First-principles data

hybrid DFT (HSE06) gives BaHf4N6 (Cmcm) a computed band gap of 1.29 eV.